Simulation summary

DFT (r2SCAN) gives Na3MgIn4 [P4/mmm] a density of 4.54 g/cm³, an energy above competing phases of 59 meV/atom, a cohesive energy of 1.99 eV/atom and a states at Fermi level of 0.42 per eV per atom.
rev-vdW-DF2 predicts that monoclinic LiSc(CN$_2$)$_2$ [C2/m, #12] has a density of 2.43 g/cm³ and an energy above competing phases of -21 meV/atom.